Calculated properties

According to LAK, trigonal Pb3HfZr2O9 in P3m1 (remark: doubtful) has an orientationally averaged effective hole mass (harmonic average) of 0.930 m_e. At the GFN1-xTB (tight binding) level, trigonal titanium disulphide in P-3m1 (remark: doubtful: it relaxed to a cell whose proportions differ from the given one's by over 8%) shows a DOS within ~0.2 eV of E_F of 0.355 states/eV per atom and an average Fermi velocity of 0.995 10⁵ m/s. At the rev-vdW-DF2 level, CdI2-type hafnium(IV) selenide ((0001) plane strained biaxially by +3%) shows a lowest zone-centre optic mode frequency (negative when imaginary) of 91.27 cm^-1. According to SCAN, cubic Cs4CdPb3Br12 in Im-3m ((001) biaxial strain, ε_∥ = +2.4%, ε_⊥ = 0) has a calculated minimum direct energy gap of 2.759 eV. According to PBEsol, tetragonal Ge2ZrSnO6 in I4mm has a conduction-band effective mass of 0.57 m_e. According to EAM (force field), tetragonal Co2NiCu in I4/mmm has a lowest zone-centre optic mode frequency (negative when imaginary) of 199.1 cm^-1. At the PBE level, monoclinic HfMo3N4 in P2/m ((001) biaxial strain, ε_∥ = -3%, ε_⊥ = 0) shows a calculated VBM–CBM gap of 0.0 eV. According to PET-OMat-S+D3(BJ) (machine-learned potential), rhombohedral LaBiFe2O6 in R3 has a Hill shear modulus of 67.91 GPa, an E_Hill of 174.3 GPa, an elastic stiffness constant C11 of 257.9 GPa, an elastic stiffness constant C12 of 124.7 GPa, an elastic stiffness constant C13 of 71.45 GPa and an elastic stiffness constant C33 of 189.2 GPa.